DFT results

initially bare GaAs(110), after adsorbing 4.4 HBr per nm², removal of one surface atom as GaBr(g), 1.35 nm² cell | r2SCAN+rVV10 (remark: not checked against measurements; an upper bound) | ΔE_removal at the most favorable site found, with any ligands drawn from the surface 3.67 eV
*AlH3Cl + *Cu → *AlH2Cl + *CuH on CuAl2(101) (θ phase, Al/Cu-terminated) | harmonic transition-state theory on r2SCAN+rVV10//rev-vdW-DF2 (remark: the same calculation in rev-vdW-DF2 missed its lab check on barriers; the saddle is only one stage's, and another may be higher; DFT didn't follow the whole path) | log10 of the forward rate coefficient in s⁻¹ per surface site at 200 °C, for unit coverages of the reactants 9.1 | log10 of the forward rate coefficient in s⁻¹ per surface site at 300 °C, for unit coverages of the reactants 9.7 | log10 of the forward rate coefficient in s⁻¹ per surface site at 400 °C, for unit coverages of the reactants 10.2 | log10(k_rev/s⁻¹) at 300 °C, per site at unit coverages 7.4
diamond cubic Si [Fd-3m], In_Si-Cr_i associate, charge 0, spin 5/2, about C3v symmetry, nucleus: Si with 4 Si at 2.35 to 2.36 Å, 4.5 Å from the atom with the most spin, mean of 3 alike | PBEsol on HSE06 geometries (remark: the isotropic part lacks core polarization) | isotropic hyperfine constant a(²⁹Si) -3.35 MHz | axial component b of the ²⁹Si hyperfine tensor (A∥ = a + 2b) -0.12 MHz
Ta(NMe2)5 adsorbed on fluorinated rutile TiO2(110), with 5.2 terminal F and 5.2 bridging F per nm², coverage 0.87 per nm², reacted: TaC10H30N5F (with F from the surface, unbound), 1 N-N bond formed | HSE06-D3//r2SCAN+rVV10 (remark: not checked against measurements; electrons probably enter the slab's conduction band, so it's sensitive to the cell and method; depends on the slab's thickness; the surface is metastable, as it has a lower form; other products may be lower) | reactive chemisorption energy, gas-phase reference (negative = exothermic) -1.55 eV